DFT results

HSE predicts that a N_{Si}-Sn_{Si} pair in Si-I (charge 0, spin 1/2, about C3v symmetry, nucleus: Si with 4 Si at 2.35 to 2.36 Å, 6.0 Å from the atom with the most spin, mean of 3 alike) (remark: the isotropic part lacks core polarization) has an A_iso(²⁹Si) of -19.5 MHz and a b(²⁹Si) (A∥ = a + 2b) of -1.58 MHz.